Ir<sub>4</sub>S<sub>3</sub>Sb<sub>4</sub>Te in R3; r2SCAN; cell volume per atom 19.7 Å³ per atom
CdS<sub>6</sub>Zn<sub>5</sub> in R3; HSE06; cell volume per atom 20.8 Å³ per atom
BaNbO<sub>6</sub>ScSr in R3; HSE06; cell volume per atom 13.5 Å³ per atom
MoN<sub>2</sub>Ta in P-6m2; PET-OMat-S (machine-learned potential); cell volume per atom 10.6 Å³ per atom